DFT results

1. Al4 Ni3 Pt1 (space group #123): GGA-PBE mean density of states in a window of roughly ±0.4 eV centred on EF 0.412 states/eV per atom
2. cementite-type Pd3P, tellurium at the phosphorus position (Te_P), 1 in 8: GGA-PBE mean density of states in a window of roughly ±0.4 eV centred on EF 0.393 states/eV per atom